Simulation summary

With r2SCAN+rVV10, we obtain for HgBiAs (C2/m) a formation energy of 0.0 eV per atom.
Measurements on CuP2 (P21/c) find a formation enthalpy of -121 kJ/mol (298.15 K). With r2SCAN+rVV10, we obtain for CuP2 (P21/c) a formation energy of -0.2 eV per atom.
With r2SCAN+rVV10, we obtain for NiZn15Sn16Sb16As16 (P1) a formation energy of -0.1 eV per atom.
Calculations on Zr2InC MAX phase (no spin) with r²SCAN yield a formation energy of -0.8 eV per atom.
With r2SCANh, we obtain for CaTm2Te4 (P2/m) a formation energy of -1.8 eV per atom.
Calculations on Rb2Be2Si2O7 (Pnn2) with r²SCAN yield a formation energy of -2.8 eV per atom.
With r²SCAN, we obtain for Gd3Sb5O12 (I-43m) a formation energy of -2.4 eV per atom.
With r2SCANh, we obtain for RbBiTe2 (R-3m) a formation energy of -0.7 eV per atom.
With HSE06, we obtain for BaGe7N10 (Pc) a formation energy of -0.2 eV per atom.
Calculations on Zr4CuP (P4/mcc) with r²SCAN yield a formation energy of -0.6 eV per atom.
Calculations on Ge3SiTe4 (Pmn21) with r2SCAN+rVV10 yield a formation energy of 0.0 eV per atom.
Calculations on BiInSeS2 (P21/m) with HSE06 yield a formation energy of -0.5 eV per atom.
With r²SCAN, we obtain for Ta2Ge (I4/mcm) a formation energy of -0.3 eV per atom.
Calculations on Cs7NaPd4I24 (Cm) with HSEsol yield a formation energy of -0.9 eV per atom.
Calculations on KMnO2 (C2/m) with r2SCAN+U yield a formation energy of -1.9 eV per atom.
With r²SCAN, we obtain for Sc2PdGe (P21/m) a formation energy of -0.9 eV per atom.